We ran r2SCAN on the Ni-Zn-Ga compound NiZnGa2 (space group No. 63) and found that its average Bader volume of Ni is 13.5 Å³, its average Bader volume of Zn is 13.4 Å³ and its average Bader volume of Ga is 14.6 Å³.
We ran r2SCAN on Ti2NbC (titanium niobium carbide) (space group No. 166) and found that its 3d orbital population per Ti atom (occupied states) is 2.8, its EF-referenced center of mass of the occupied Ti 3d partial DOS is -2.12 eV, its 4d orbital population per Nb atom (occupied states) is 4.3, its EF-referenced center of mass of the occupied Nb 4d partial DOS is -1.42 eV, its 2p orbital population per C atom (occupied states) is 3.4 and its EF-referenced center of mass of the occupied C 2p partial DOS is -3.41 eV.
When BaScSe2 (barium scandium selenide) (space group No. 166) is calculated with r²SCAN+rVV10, the imaginary part of the interband dielectric function at 0.5 eV is 13, the imaginary part of the interband dielectric function at 0.75 eV is 5.1, the imaginary part of the interband dielectric function at 1 eV is 3.2, the imaginary part of the interband dielectric function at 1.25 eV is 2.6, the imaginary part of the interband dielectric function at 1.5 eV is 1.9 and the imaginary part of the interband dielectric function at 2 eV is 0.97.
We ran r²SCAN+rVV10 on La4IrPtI2 (lanthanum iridium platinum iodide) (space group No. 10) and found that its reflectivity (450 nm) is 26 %, its reflectivity (550 nm) is 27 %, its reflectivity (633 nm) is 38 % and its reflectivity (650 nm) is 41 %.
When V2Co3B2 (vanadium cobalt boride) (space group No. 65) is calculated with r2SCAN, the real permittivity ε′ at 633 nm is 3.7 and the imaginary permittivity ε″ at 633 nm is 29.
When the La-Pd-Cu-Sn compound LaPd4CuSn2 (space group No. 166) is calculated with r2SCAN, the σ_abs/V for a small spherical nanoparticle in water at λ = 400–700 nm is 27 μm²/μm³ and the σ_abs/V for a small spherical nanoparticle in water at λ = 700–1350 nm is 4.5 μm²/μm³.
When Ba2Pt4AgSb3 (space group P-4m2) is calculated with r2SCAN, the calculated band gap in the presence of spin-orbit coupling is 0.00 eV.
When the Eu-In compound EuIn2 (space group No. 194) is calculated with r2SCAN, the color coordinate L* is 84, the redness (a*) is -1, the CIE 1976 b* coordinate is 6 and the C*ab is 6.
We ran r2SCAN on HfCoRhZn (space group F-43m) and found that its modulus of the Co atomic spin moment with SO coupling is 1.07 μB.
When LiI (space group P63/mmc) is calculated with r²SCAN+rVV10, the effective hole mass parallel to the ab plane is 1.4 mₑ and the hole effective mass along c is 2.9 mₑ.
We ran r²SCAN shifted to the HSE06 gap on CaCd2TeO6 (space group P21/c) and found that its zero-frequency electronic refractive index is 1.94, its high-frequency dielectric constant ε∞ is 3.78, its refractive index n (λ = 589 nm) is 1.98, its long-wavelength birefringence is 0.023, its birefringence Δn at 589 nm is 0.022 and its νd is 33.
When Tl2Zr(PO4)2 (space group No. 147) is calculated with r²SCAN shifted to the HSE06 gap, the energy at which direct absorption first reaches 1 per micrometre is 5.30 eV, the calculated excess of the optical onset over the energy gap is 0.04 eV, the energy at which direct absorption first reaches 10 per micrometre is 5.48 eV, the absorption coefficient at 589 nm from direct transitions is 0.00 per μm and the ideal solar conversion efficiency of a 0.5 micron thick PV cell without phonon-assisted absorption is 0.0 %.
When Ni5MnSe8 (nickel manganese selenide) (space group No. 216) is calculated with r2SCAN, the distance between the nearest nickel and selenium atoms is 2.34 Å and the distance between the nearest manganese and selenium atoms is 2.40 Å.
We ran r²SCAN+rVV10 on Bi4As3S (space group No. 6) and found that its average QTAIM charge of Bi is 0.72 e, its average QTAIM charge of As is -0.66 e and its average QTAIM charge of S is -0.89 e.
We ran r2SCAN on the Zr-Pd-Au compound ZrPd6Au (space group No. 123) and found that its 4d orbital population per Zr atom (occupied states) is 2.7, its EF-referenced center of mass of the occupied Zr 4d partial DOS is -3.01 eV, its 4d orbital population per Pd atom (occupied states) is 9.3, its EF-referenced center of mass of the occupied Pd 4d partial DOS is -2.60 eV, its 5d orbital population per Au atom (occupied states) is 9.7 and its EF-referenced center of mass of the occupied Au 5d partial DOS is -4.11 eV.
We ran r2SCAN on Na4CdTeO6 (space group No. 5) and found that its average QTAIM charge of Na is 0.87 e, its average QTAIM charge of Cd is 1.26 e, its average QTAIM charge of Te is 3.31 e and its average QTAIM charge of O is -1.34 e.